Simulation summary

HfZrO4 (Pc), vacancy of Hf, polar orthorhombic phase, Hf and Zr in alternate (001) planes, charge -3, spin 1/2, about C1 symmetry, nucleus: O with 1 Hf at 2.11 Å, 1 Zr at 2.14 Å and 1 O at 2.20 Å, with the most spin by r²SCAN on HSE06 geometries (remark: this charge is never the stable one) → quadrupole coupling eQVzz/h of ¹⁷O -12.6 MHz, net spin on the atom (in its Voronoi cell) 0.769 electrons
gas-phase DEA channel Ga(OH2) + e⁻ → Ga⁻ + H2O by ωB97M-V//ωB97X-D3(BJ) (remark: not checked against measurements; an atom's spin-orbit lowering may be too small) → thermochemical threshold energy at 0 K 0.00 eV
isolated system of one neutral cobalt atom and one neutral lutetium atom, energies in the center-of-mass system, collision at zero impact parameter, lowest state found by scalar-relativistic Hartree-Fock (remark: not checked against measurements) → distance of closest approach (at 10 eV) 1.636 Å, distance of closest approach (at 30 eV) 1.309 Å, distance of closest approach (at 100 eV) 1.048 Å, distance of closest approach (at 300 eV) 0.838 Å, distance of closest approach (at 1000 eV) 0.634 Å, distance of closest approach (at 3000 eV) 0.4605 Å
polar orthorhombic (Pca21) HfO2 with Si on 6.25% of the cation sites, (001) film, 0% biaxial strain, Hf30Si2O64 SQS cell, homogeneous polarization switching with polar and spacer layers interchanged by HSE06 on r²SCAN+rVV10 geometries (remark: not checked against measurements; may be too low, as this method's own top may lie elsewhere) → switching barrier 14.6 meV per formula unit
H-Si(110) surface with each top Si atom singly terminated, etch step F2(g) → F (on a further H) + F (on the site's own Si), with the surface's Si-Si (the named bond) and Si-H parted, which frees HF (the first reaction of F2 near the Si-Si back bond of (*Si)(*SiH)2SiF), cell area 1.25 nm² by r²SCAN+rVV10 → zero-point correction to the reaction energy (from the separated reactants to the product) 0.08 eV
Ca and Si co-doped wurtzite AlN (12.5% and 12.5% of cation sites, respectively), stress-free, single Al36Ca6Si6N48 special quasirandom structure, collective polarization reversal through the hexagonal-BN-like intermediate by r²SCAN+rVV10 (remark: this method missed its lab check; real films switch at far lower fields) → intrinsic coercive field from the path's steepest slope (forward) 35.0 MV/cm, intrinsic coercive field from the path's steepest slope (backward) 34.2 MV/cm
amorphous multicomponent oxide with In, Ga and Zn cations in a mole ratio of 3:1:2, O atom (bonded to 3 In and 1 Zn; to 2 In and 1 Zn without the defect; 3.70 Å from the defect) at an O vacancy holding one H (charge +1; as H on metal; the missing O was bonded to 3 In and 1 Zn; nearest metals Zn at 1.7 Å, In at 2.2 Å, In at 2.5 Å, In at 2.6 Å and In at 3.4 Å) by r²SCAN (remark: such values missed their lab check; a learned potential made the glass; includes a lasting rearrangement of the glass) → quadrupole coupling C_Q of ¹⁷O 2.44 MHz, field-gradient asymmetry η 0.30
Sb_Mo defect 4.1 Å beneath the Si-terminated (110) surface of Mo3Si by BEEF-vdW on rescaled rev-vdW-DF2 geometries (remark: the same calculation in rev-vdW-DF2 missed its lab check on pure metals) → substitution energy (Sb taken from gaseous SbH3 minus 3/2 H2, Mo returned to solid Mo) 1.66 eV